At the ωB97M-V/C-PCM//B3LYP-D4 level, H<sub>3</sub>O⁺-promoted hydrolysis of the Si–O bond in the Ti silicate model cluster Si(OH)<sub>3</sub>-OTi(OH)<sub>3</sub> in water (1 M etchant, 3 more waters treated explicitly, associative channel) (remark: this method missed its lab check; includes the metal's uptake of water; the metal may hold too few waters; forms with a further bridge, which can be much lower, were left out) shows a Gibbs energy of the reactant complex relative to the separated reactants (25 °C) of 23.2 kJ/mol, a Gibbs energy of the first transition state relative to the separated reactants (Si-O forms, 25 °C) of 73.2 kJ/mol, a Gibbs energy of the first intermediate relative to the separated reactants (adduct, 25 °C) of 36.5 kJ/mol, a Gibbs energy of the second intermediate relative to the separated reactants (adduct, 25 °C) of 67.3 kJ/mol, a Gibbs energy of the third transition state relative to the separated reactants (Si-O breaks, 25 °C) of 64.9 kJ/mol and a Gibbs energy of the product complex relative to the separated reactants (25 °C) of 33.4 kJ/mol. At the PBE0-D3(BJ)/SMD//B3LYP-D4 level, the aqueous cleavage of the B-O bond of B(OH)2-OSi(OH)3 (a cluster model of borosilicate glass) by HO2⁻ (keeping its O-O bond) (1 M etchant, 3 more waters treated explicitly, associative channel) (remark: this method missed its lab check) shows a Gibbs energy of the reactant complex relative to the separated reactants (25 °C) of -20.2 kJ/mol, a Gibbs energy of the first transition state relative to the separated reactants (B-O forms, 25 °C) of 6.6 kJ/mol, a Gibbs energy of the intermediate relative to the separated reactants (adduct, 25 °C) of -34.9 kJ/mol, a Gibbs energy of the second transition state relative to the separated reactants (B-O breaks, 25 °C) of 14.7 kJ/mol and a Gibbs energy of the product complex relative to the separated reactants (25 °C) of -7.7 kJ/mol. At the ωB97M-V/C-PCM//B3LYP-D4 level, the aqueous cleavage of the Si-O bond of Si(CH3)-O at a corner of the cage Si4O6, whose other corners bear H (a cluster model of a low-k organosilicate) by water (microsolvated by 3 additional waters, in pure water, direct adduct-free channel) (remark: this method missed its lab check) shows a Gibbs energy of the reactant complex relative to the separated reactants (25 °C) of 30.9 kJ/mol, a Gibbs energy of the transition state relative to the separated reactants (Si-O forms, Si-O breaks and 4 H transfers, 25 °C) of 96.3 kJ/mol and a Gibbs energy of the product complex relative to the separated reactants (25 °C) of -44.0 kJ/mol. At the ωB97M-V/C-PCM//B3LYP-D4 level, aqueous acid attack by H<sub>3</sub>O⁺ on cluster-modeled TiO<sub>2</sub> (TiF<sub>3</sub>-OTi(OH)<sub>3</sub>) with hydrolytic Ti-O bond rupture (3 extra explicit H2O, [etchant] = 1 M, hydrolysis pathway) (remark: this method missed its lab check; probably too high, as the hydronium must stay beside the bond; includes the metal's uptake of water; the metal may hold too few waters; forms with a further bridge, which can be much lower, were left out) shows a Gibbs energy of the reactant complex relative to the separated reactants (25 °C) of -14.1 kJ/mol, a Gibbs energy of the transition state relative to the separated reactants (Ti-O breaks, 25 °C) of 43.6 kJ/mol and a Gibbs energy of the product complex relative to the separated reactants (25 °C) of 49.7 kJ/mol. At the ωB97M-V/C-PCM//B3LYP-D4 level, the Ge-Ge bond-breaking step in germanium etching by aqueous F⁻ (cluster model GeHF<sub>2</sub>-GeH<sub>3</sub>) (1 M etchant, 3 more waters treated explicitly, associative channel) (remark: this method missed its lab check) shows a Gibbs energy of the reactant complex relative to the separated reactants (25 °C) of 46.2 kJ/mol, a Gibbs energy of the first intermediate relative to the separated reactants (adduct, 25 °C) of -6.1 kJ/mol, a Gibbs energy of the second transition state relative to the separated reactants (Ge-O forms, 25 °C) of 39.3 kJ/mol, a Gibbs energy of the second intermediate relative to the separated reactants (adduct, 25 °C) of 37.3 kJ/mol, a Gibbs energy of the third transition state relative to the separated reactants (Ge-Ge breaks, 25 °C) of 105.9 kJ/mol and a Gibbs energy of the third intermediate relative to the separated reactants (with the bond broken and a new group on the center, 25 °C) of 93.3 kJ/mol. At the PBE0-D3(BJ)/SMD//B3LYP-D4 level, the aqueous-phase reaction of HF and H<sub>3</sub>O⁺ with the Si cluster model Si(SiH<sub>3</sub>)F<sub>2</sub>-SiH<sub>3</sub> that breaks the Si–Si bond (3 more waters included explicitly, 1 mol dm⁻³ etchant with its components already associated, proceeds associatively) (remark: this method missed its lab check) shows a Gibbs energy of the reactant complex relative to the separated reactants (25 °C) of 30.0 kJ/mol, a Gibbs energy of the first transition state relative to the separated reactants (Si-F forms and H transfer, 25 °C) of 49.9 kJ/mol, a Gibbs energy of the intermediate relative to the separated reactants (adduct, 25 °C) of 48.0 kJ/mol, a Gibbs energy of the second transition state relative to the separated reactants (Si-Si breaks and H transfer, 25 °C) of 114.3 kJ/mol and a Gibbs energy of the product complex relative to the separated reactants (25 °C) of -71.7 kJ/mol. At the PBE0-D3(BJ)/SMD//B3LYP-D4 level, aqueous acid attack by H<sub>3</sub>O⁺ on cluster-modeled SiO<sub>2</sub> (Si(OH)<sub>2</sub>F-OSiH<sub>3</sub>) with hydrolytic Si-O bond rupture (1 M etchant, 3 more waters treated explicitly, associative channel) (remark: this method missed its lab check; probably too high, as the hydronium must stay beside the bond) shows a Gibbs energy of the reactant complex relative to the separated reactants (25 °C) of 25.5 kJ/mol, a Gibbs energy of the first intermediate relative to the separated reactants (adduct, 25 °C) of 60.1 kJ/mol, a Gibbs energy of the second transition state relative to the separated reactants (2 H transfers, 25 °C) of 81.9 kJ/mol, a Gibbs energy of the second intermediate relative to the separated reactants (adduct, 25 °C) of 76.6 kJ/mol, a Gibbs energy of the third transition state relative to the separated reactants (Si-O breaks, 25 °C) of 80.9 kJ/mol and a Gibbs energy of the product complex relative to the separated reactants (25 °C) of 48.8 kJ/mol. At the r2SCAN-D4/SMD//B3LYP-D4 level, OH⁻-mediated In–O bond scission in the In<sub>2</sub>O<sub>3</sub> model cluster In(OH)F(H<sub>2</sub>O)-OIn(OH)<sub>2</sub>(H<sub>2</sub>O) in water (3 extra explicit H2O, [etchant] = 1 M, hydrolysis pathway) (remark: this method missed its lab check; includes the metal's uptake of water; the metal may hold too few waters; forms with a further bridge, which can be much lower, were left out) shows a Gibbs energy of the reactant complex relative to the separated reactants (25 °C) of -92.8 kJ/mol, a Gibbs energy of the transition state relative to the separated reactants (In-O breaks, 25 °C) of -63.1 kJ/mol and a Gibbs energy of the product complex relative to the separated reactants (25 °C) of -73.3 kJ/mol. According to PBE0-D3(BJ)/SMD//B3LYP-D4, the aqueous wet-etch step in which NH<sub>3</sub> breaks the Ge-H bond of GeH(GeH<sub>3</sub>)<sub>2</sub>-H (a cluster model for germanium) (reactants plus 3 explicit H2O, etchant conc. 1 M, direct non-adduct route) (remark: this method missed its lab check) has a Gibbs energy of the reactant complex relative to the separated reactants (25 °C) of 25.6 kJ/mol, a Gibbs energy of the intermediate relative to the separated reactants (with the bond broken and a new group on the center, 25 °C) of 155.7 kJ/mol, a Gibbs energy of the second transition state relative to the separated reactants (2 H transfers, 25 °C) of 162.6 kJ/mol and a Gibbs energy of the product complex relative to the separated reactants (25 °C) of 51.7 kJ/mol. At the ωB97M-V/C-PCM//B3LYP-D4 level, the aqueous cleavage of the Si-Ge bond of SiH(OH)2-GeH3 (a cluster model of SiGe) by HF2⁻ (3 further explicit waters, etchant at 1 mol/L, associative path) (remark: this method missed its lab check) shows a Gibbs energy of the reactant complex relative to the separated reactants (25 °C) of 11.2 kJ/mol, a Gibbs energy of the first transition state relative to the separated reactants (Si-F forms, 25 °C) of 52.2 kJ/mol, a Gibbs energy of the first intermediate relative to the separated reactants (adduct, 25 °C) of 21.1 kJ/mol, a Gibbs energy of the second transition state relative to the separated reactants (Si-Ge breaks, 25 °C) of 27.9 kJ/mol, a Gibbs energy of the second intermediate relative to the separated reactants (with the bond broken and a new group on the center, 25 °C) of 4.9 kJ/mol and a Gibbs energy of the third transition state relative to the separated reactants (3 H transfers, 25 °C) of 16.3 kJ/mol. At the r2SCAN-D4/SMD//B3LYP-D4 level, the aqueous cleavage of the Si-Si bond of Si(SiH3)(PH2)(OH)-SiH3 (a cluster model of silicon with phosphorus) by HF (3 further explicit waters, etchant at 1 mol/L, associative path) (remark: this method missed its lab check) shows a Gibbs energy of the reactant complex relative to the separated reactants (25 °C) of 20.2 kJ/mol, a Gibbs energy of the first transition state relative to the separated reactants (Si-F forms and 2 H transfers, 25 °C) of 53.0 kJ/mol, a Gibbs energy of the intermediate relative to the separated reactants (adduct, 25 °C) of 43.8 kJ/mol, a Gibbs energy of the second transition state relative to the separated reactants (Si-Si breaks and 2 H transfers, 25 °C) of 93.5 kJ/mol and a Gibbs energy of the product complex relative to the separated reactants (25 °C) of -82.9 kJ/mol. At the ωB97M-V/C-PCM//B3LYP-D4 level, neutral Si–N bond hydrolysis in Si(OH)<sub>3</sub>–NHBH<sub>2</sub> (SiBN cluster model) in water (associative reaction in pure water with 3 more waters included explicitly) (remark: this method missed its lab check) shows a Gibbs energy of the reactant complex relative to the separated reactants (25 °C) of 11.0 kJ/mol, a Gibbs energy of the intermediate relative to the separated reactants (adduct, 25 °C) of 102.5 kJ/mol, a Gibbs energy of the second transition state relative to the separated reactants (Si-N breaks and H transfer, 25 °C) of 118.1 kJ/mol and a Gibbs energy of the product complex relative to the separated reactants (25 °C) of -28.9 kJ/mol. At the r2SCAN-D4/SMD//B3LYP-D4 level, F⁻ attack on a Ge(OH)<sub>2</sub>F-SiH<sub>3</sub> cluster representing SiGe with Ge–Si bond rupture in aqueous medium (1 M etchant, 3 more waters treated explicitly, associative channel) (remark: this method missed its lab check) shows a Gibbs energy of the reactant complex relative to the separated reactants (25 °C) of 12.6 kJ/mol, a Gibbs energy of the first intermediate relative to the separated reactants (adduct, 25 °C) of -1.4 kJ/mol, a Gibbs energy of the second transition state relative to the separated reactants (Ge-Si breaks, 25 °C) of 145.2 kJ/mol, a Gibbs energy of the second intermediate relative to the separated reactants (with the bond broken and a new group on the center, 25 °C) of 136.4 kJ/mol and a Gibbs energy of the product complex relative to the separated reactants (25 °C) of -27.7 kJ/mol. At the ωB97M-V/C-PCM//B3LYP-D4 level, the aqueous-phase reaction in which HO<sub>2</sub>⁻ oxidizes the Ge-Ge bond of the germanium model cluster Ge(GeH<sub>3</sub>)<sub>2</sub>(OH)-GeH<sub>3</sub> (one-step oxidation pathway at c<sub>etchant</sub> = 1 M, model with 3 additional explicit H₂O) (remark: this method missed its lab check) shows a Gibbs energy of the reactant complex relative to the separated reactants (25 °C) of 2.8 kJ/mol, a Gibbs energy of the transition state relative to the separated reactants (2 Ge-O bonds form, Ge-Ge breaks, O-O breaks and H transfer, 25 °C) of 66.0 kJ/mol and a Gibbs energy of the product complex relative to the separated reactants (25 °C) of -348.5 kJ/mol. According to LC-ωPBE-D3(BJ)/SMD//B3LYP-D4, the aqueous cleavage of the P-O bond of [PH(O)2-OPH(O)2]²⁻ by water (associative reaction in pure water with 3 more waters included explicitly) (remark: this method missed its lab check; continuum solvation is poor at so high a charge) has a Gibbs energy of the reactant complex relative to the separated reactants (25 °C) of -2.4 kJ/mol, a Gibbs energy of the first transition state relative to the separated reactants (P-O forms and 2 H transfers, 25 °C) of 125.4 kJ/mol, a Gibbs energy of the intermediate relative to the separated reactants (adduct, 25 °C) of 98.1 kJ/mol and a Gibbs energy of the product complex relative to the separated reactants (25 °C) of -22.7 kJ/mol. At the LC-ωPBE-D3(BJ)/SMD//B3LYP-D4 level, the aqueous cleavage of the P-O bond of PO(OH)2-OPO(OH)2 (a cluster model of phosphosilicate glass) by HF with H3O⁺ (3 more waters included explicitly, 1 mol dm⁻³ etchant with its components already associated, proceeds associatively) (remark: this method missed its lab check) shows a Gibbs energy of the reactant complex relative to the separated reactants (25 °C) of -14.1 kJ/mol, a Gibbs energy of the first transition state relative to the separated reactants (P-F forms and 3 H transfers, 25 °C) of 61.2 kJ/mol, a Gibbs energy of the first intermediate relative to the separated reactants (adduct, 25 °C) of 50.6 kJ/mol, a Gibbs energy of the second intermediate relative to the separated reactants (adduct, 25 °C) of 22.7 kJ/mol, a Gibbs energy of the third transition state relative to the separated reactants (P-O breaks and H transfer, 25 °C) of 35.1 kJ/mol and a Gibbs energy of the product complex relative to the separated reactants (25 °C) of -31.5 kJ/mol. According to DLPNO-CCSD(T)/CBS//B3LYP-D4 plus ωB97M-V/SMD solvation, the aqueous cleavage of the Si-Si bond of Si(SiH3)2(OH)-SiH3 (a cluster model of silicon) by HF (2 further explicit waters, etchant at 1 mol/L, associative path) (remark: this method missed its lab check) has a Gibbs energy of the reactant complex relative to the separated reactants (25 °C) of 24.6 kJ/mol, a Gibbs energy of the first transition state relative to the separated reactants (Si-F forms and 2 H transfers, 25 °C) of 87.2 kJ/mol, a Gibbs energy of the intermediate relative to the separated reactants (adduct, 25 °C) of 81.2 kJ/mol, a Gibbs energy of the second transition state relative to the separated reactants (Si-Si breaks and 2 H transfers, 25 °C) of 121.1 kJ/mol and a Gibbs energy of the product complex relative to the separated reactants (25 °C) of -79.6 kJ/mol. At the ωB97M-V/SMD//B3LYP-D4 level, the aqueous cleavage of the Si-O bond of Si(OH)F2-OSiH3 (a cluster model of SiO2) by water (helped by acetic acid) (1 M etchant, 3 more waters treated explicitly, associative channel) (remark: this method missed its lab check) shows a Gibbs energy of the reactant complex relative to the separated reactants (25 °C) of 14.0 kJ/mol, a Gibbs energy of the first transition state relative to the separated reactants (Si-O forms, 25 °C) of 30.4 kJ/mol, a Gibbs energy of the first intermediate relative to the separated reactants (adduct, 25 °C) of 16.7 kJ/mol, a Gibbs energy of the second transition state relative to the separated reactants (2 H transfers, 25 °C) of 33.0 kJ/mol, a Gibbs energy of the second intermediate relative to the separated reactants (adduct, 25 °C) of 26.7 kJ/mol and a Gibbs energy of the third transition state relative to the separated reactants (H transfer, 25 °C) of 39.6 kJ/mol. At the ωB97M-V/SMD//B3LYP-D4 level, the aqueous cleavage of the Si-N bond of Si(NH2)2F-NHSiH3 (a cluster model of silicon nitride) by F⁻ with NH4⁺ (3 further explicit waters, etchant at 1 mol/L, its parts already together, associative path) (remark: this method missed its lab check) shows a Gibbs energy of the reactant complex relative to the separated reactants (25 °C) of 21.4 kJ/mol, a Gibbs energy of the first transition state relative to the separated reactants (Si-F forms, 25 °C) of 31.5 kJ/mol, a Gibbs energy of the first intermediate relative to the separated reactants (adduct, 25 °C) of 7.3 kJ/mol, a Gibbs energy of the second transition state relative to the separated reactants (H transfer, 25 °C) of 29.6 kJ/mol, a Gibbs energy of the second intermediate relative to the separated reactants (adduct, 25 °C) of 19.7 kJ/mol and a Gibbs energy of the third transition state relative to the separated reactants (Si-N breaks, 25 °C) of 24.6 kJ/mol. At the LC-ωPBE-D3(BJ)/SMD//B3LYP-D4 level, aqueous-phase Si–N bond rupture by H<sub>3</sub>PO<sub>4</sub> at a corner SiF-NH linkage (silicon nitride modelled as a Si<sub>4</sub>(NH)<sub>6</sub> cage with H on its other corners) (1 M etchant, 3 more waters treated explicitly, associative channel) (remark: this method missed its lab check) shows a Gibbs energy of the reactant complex relative to the separated reactants (25 °C) of -3.4 kJ/mol, a Gibbs energy of the first transition state relative to the separated reactants (Si-O forms, 25 °C) of 17.6 kJ/mol, a Gibbs energy of the first intermediate relative to the separated reactants (adduct, 25 °C) of -30.6 kJ/mol, a Gibbs energy of the second intermediate relative to the separated reactants (adduct, 25 °C) of -35.2 kJ/mol and a Gibbs energy of the product complex relative to the separated reactants (25 °C) of -130.9 kJ/mol. At the ωB97M-V/C-PCM//B3LYP-D4 level, the aqueous cleavage of the Si-O bond of Si(CH2Cl)(OH)2-OSiH3 (a cluster model of a low-k film or a silane's monolayer) by F⁻ (1 M etchant, 3 more waters treated explicitly, associative channel) (remark: this method missed its lab check) shows a Gibbs energy of the reactant complex relative to the separated reactants (25 °C) of 6.8 kJ/mol, a Gibbs energy of the first transition state relative to the separated reactants (Si-F forms, 25 °C) of 36.5 kJ/mol, a Gibbs energy of the intermediate relative to the separated reactants (adduct, 25 °C) of 23.0 kJ/mol, a Gibbs energy of the second transition state relative to the separated reactants (Si-O breaks, 25 °C) of 56.0 kJ/mol and a Gibbs energy of the product complex relative to the separated reactants (25 °C) of 27.4 kJ/mol. At the ωB97M-V/SMD//B3LYP-D4 level, H<sub>3</sub>PO<sub>4</sub>-mediated Si–O bond scission in aqueous Si(OH)<sub>3</sub>-OAl(OH)<sub>2</sub>(H<sub>2</sub>O) (a molecular model of aluminum silicate) (1 M etchant, 3 more waters treated explicitly, associative channel) (remark: this method missed its lab check; includes the metal's uptake of water; the metal may hold too few waters; forms with a further bridge, which can be much lower, were left out) shows a Gibbs energy of the reactant complex relative to the separated reactants (25 °C) of -10.1 kJ/mol, a Gibbs energy of the first transition state relative to the separated reactants (Si-O forms and 2 H transfers, 25 °C) of 43.4 kJ/mol, a Gibbs energy of the first intermediate relative to the separated reactants (adduct, 25 °C) of 25.4 kJ/mol, a Gibbs energy of the second transition state relative to the separated reactants (H transfer, 25 °C) of 43.4 kJ/mol, a Gibbs energy of the second intermediate relative to the separated reactants (adduct, 25 °C) of 34.8 kJ/mol and a Gibbs energy of the third transition state relative to the separated reactants (Si-O breaks and 2 H transfers, 25 °C) of 47.9 kJ/mol. According to ωB97M-V/C-PCM//B3LYP-D4, the aqueous cleavage of the Ge-Si bond of Ge(GeH3)2(OH)-SiH3 (a cluster model of SiGe) by F⁻ (3 further explicit waters, etchant at 1 mol/L, direct path with no adduct) (remark: this method missed its lab check) has a Gibbs energy of the reactant complex relative to the separated reactants (25 °C) of 29.2 kJ/mol, a Gibbs energy of the intermediate relative to the separated reactants (with the bond broken and a new group on the center, 25 °C) of 131.0 kJ/mol, a Gibbs energy of the second transition state relative to the separated reactants (H transfer, 25 °C) of 136.6 kJ/mol and a Gibbs energy of the product complex relative to the separated reactants (25 °C) of 40.2 kJ/mol. At the PBE0-D3(BJ)/SMD//B3LYP-D4 level, the oxidative attack of HO<sub>2</sub>⁻ on the Si–Si bond of the SiH<sub>2</sub>(OH)–SiF<sub>3</sub> cluster model of Si in water (multistep oxidation in 1 M etchant with 3 extra explicit solvent waters) (remark: this method missed its lab check) shows a Gibbs energy of the reactant complex relative to the separated reactants (25 °C) of -23.4 kJ/mol, a Gibbs energy of the first transition state relative to the separated reactants (Si-O forms and 3 H transfers, 25 °C) of -12.3 kJ/mol, a Gibbs energy of the intermediate relative to the separated reactants (with the bond whole, 25 °C) of -58.8 kJ/mol, a Gibbs energy of the second transition state relative to the separated reactants (Si-O forms, Si-Si breaks, O-O breaks and 3 H transfers, 25 °C) of -35.6 kJ/mol and a Gibbs energy of the product complex relative to the separated reactants (25 °C) of -621.2 kJ/mol. According to LC-ωPBE-D3(BJ)/SMD//B3LYP-D4, the aqueous oxidation of the Si-Si bond of SiH2(SiH3)-SiH3 (a cluster model of silicon) by H2O2 with H3O⁺ (3 further explicit waters, etchant at 1 mol/L, its parts already together, one-step oxidation) (remark: this method missed its lab check) has a Gibbs energy of the reactant complex relative to the separated reactants (25 °C) of 20.3 kJ/mol, a Gibbs energy of the transition state relative to the separated reactants (2 Si-O bonds form, Si-Si breaks, O-O breaks and 2 H transfers, 25 °C) of 161.9 kJ/mol and a Gibbs energy of the product complex relative to the separated reactants (25 °C) of -464.7 kJ/mol. At the DLPNO-CCSD(T)/CBS//B3LYP-D4 plus ωB97M-V/SMD solvation level, the aqueous cleavage of the Si-Sb bond of SiH2(OH)-SbH2 (a cluster model of antimony-doped silicon) by OH⁻ (3 further explicit waters, etchant at 1 mol/L, associative path) (remark: this method missed its lab check) shows a Gibbs energy of the reactant complex relative to the separated reactants (25 °C) of -15.8 kJ/mol, a Gibbs energy of the first transition state relative to the separated reactants (Si-O forms, 25 °C) of 45.2 kJ/mol, a Gibbs energy of the first intermediate relative to the separated reactants (adduct, 25 °C) of -4.7 kJ/mol, a Gibbs energy of the second intermediate relative to the separated reactants (with the bond broken and a new group on the center, 25 °C) of -53.4 kJ/mol, a Gibbs energy of the third transition state relative to the separated reactants (H transfer, 25 °C) of -18.0 kJ/mol and a Gibbs energy of the product complex relative to the separated reactants (25 °C) of -77.5 kJ/mol. At the PBE0-D3(BJ)/SMD//B3LYP-D4 level, the aqueous hydrolysis of the silicon model compound SiH<sub>2</sub>(OH)-Si(OH)<sub>3</sub> at the Si-Si bond (associative reaction in pure water with 3 more waters included explicitly) (remark: this method missed its lab check) shows a Gibbs energy of the reactant complex relative to the separated reactants (25 °C) of -3.0 kJ/mol, a Gibbs energy of the first transition state relative to the separated reactants (Si-O forms and H transfer, 25 °C) of 83.7 kJ/mol, a Gibbs energy of the first intermediate relative to the separated reactants (adduct, 25 °C) of 81.5 kJ/mol, a Gibbs energy of the second transition state relative to the separated reactants (Si-Si breaks, 25 °C) of 110.5 kJ/mol, a Gibbs energy of the second intermediate relative to the separated reactants (with the bond broken and a new group on the center, 25 °C) of 81.9 kJ/mol and a Gibbs energy of the third transition state relative to the separated reactants (3 H transfers, 25 °C) of 78.5 kJ/mol. According to LC-ωPBE-D3(BJ)/SMD//B3LYP-D4, aqueous Si-O scission with the HF/H<sub>3</sub>O⁺ pair as the etchant (SiF<sub>3</sub>-OSi(OH)<sub>2</sub>F cluster for SiO<sub>2</sub>) (3 more waters included explicitly, 1 mol dm⁻³ etchant with its components already associated, proceeds associatively) (remark: this method missed its lab check) has a Gibbs energy of the reactant complex relative to the separated reactants (25 °C) of 26.7 kJ/mol, a Gibbs energy of the first transition state relative to the separated reactants (Si-F forms and H transfer, 25 °C) of 47.0 kJ/mol, a Gibbs energy of the first intermediate relative to the separated reactants (adduct, 25 °C) of 21.7 kJ/mol, a Gibbs energy of the second transition state relative to the separated reactants (Si-O forms, 25 °C) of 48.6 kJ/mol, a Gibbs energy of the second intermediate relative to the separated reactants (adduct, 25 °C) of 38.2 kJ/mol and a Gibbs energy of the third intermediate relative to the separated reactants (adduct, 25 °C) of 31.5 kJ/mol. According to ωB97M-V/SMD//B3LYP-D4, the aqueous cleavage of the Si-Si bond of SiF-Si under the dimer of a nine-atom cage cut from Si(100) and capped with H (a cluster model of silicon) by water (3 further explicit waters, in pure water, direct path with no adduct) (remark: this method missed its lab check) has a Gibbs energy of the reactant complex relative to the separated reactants (25 °C) of 24.0 kJ/mol, a Gibbs energy of the intermediate relative to the separated reactants (with the bond broken and a new group on the center, 25 °C) of 73.3 kJ/mol, a Gibbs energy of the second transition state relative to the separated reactants (2 H transfers, 25 °C) of 74.4 kJ/mol and a Gibbs energy of the product complex relative to the separated reactants (25 °C) of -72.8 kJ/mol. At the r2SCAN-D4/SMD//B3LYP-D4 level, the aqueous cleavage of the Ge-O bond of Ge(OH)F2-OGe(OH)3 (a cluster model of GeO2) by HCl (3 further explicit waters, etchant at 1 mol/L, its parts already together, associative path) (remark: this method missed its lab check) shows a Gibbs energy of the reactant complex relative to the separated reactants (25 °C) of 1.6 kJ/mol, a Gibbs energy of the first transition state relative to the separated reactants (Ge-Cl forms, 25 °C) of 12.8 kJ/mol, a Gibbs energy of the first intermediate relative to the separated reactants (adduct, 25 °C) of -19.4 kJ/mol, a Gibbs energy of the second transition state relative to the separated reactants (Ge-O forms and H transfer, 25 °C) of 7.1 kJ/mol, a Gibbs energy of the second intermediate relative to the separated reactants (adduct, 25 °C) of -11.6 kJ/mol and a Gibbs energy of the third transition state relative to the separated reactants (2 H transfers, 25 °C) of -2.0 kJ/mol. According to LC-ωPBE-D3(BJ)/SMD//B3LYP-D4, Si–Si bond rupture in aqueous medium with HCl as the etching species (silicon represented by the cluster Si(SiH<sub>3</sub>)(OH)<sub>2</sub>–SiH<sub>3</sub>) (adduct-free direct pathway, 1 M etchant as a preformed complex, 3 added explicit waters) (remark: this method missed its lab check) has a Gibbs energy of the reactant complex relative to the separated reactants (25 °C) of 9.1 kJ/mol, a Gibbs energy of the transition state relative to the separated reactants (Si-Cl forms, Si-Si breaks and 3 H transfers, 25 °C) of 119.4 kJ/mol and a Gibbs energy of the product complex relative to the separated reactants (25 °C) of -69.3 kJ/mol. According to DLPNO-CCSD(T)/CBS//B3LYP-D4 plus ωB97M-V/SMD solvation, the Si-N bond-breaking reaction in wet etching of silicon nitride by aqueous HF plus H<sub>3</sub>O⁺ (cluster model Si(NH<sub>2</sub>)<sub>2</sub>F-NHSiH<sub>3</sub>) (3 more waters included explicitly, 1 mol dm⁻³ etchant with its components already associated, proceeds associatively) (remark: this method missed its lab check) has a Gibbs energy of the reactant complex relative to the separated reactants (25 °C) of -13.4 kJ/mol, a Gibbs energy of the first transition state relative to the separated reactants (Si-F forms and 3 H transfers, 25 °C) of -5.2 kJ/mol, a Gibbs energy of the first intermediate relative to the separated reactants (adduct, 25 °C) of -105.4 kJ/mol, a Gibbs energy of the second transition state relative to the separated reactants (Si-O forms, 25 °C) of -91.3 kJ/mol, a Gibbs energy of the second intermediate relative to the separated reactants (adduct, 25 °C) of -119.5 kJ/mol and a Gibbs energy of the third intermediate relative to the separated reactants (adduct, 25 °C) of -96.7 kJ/mol.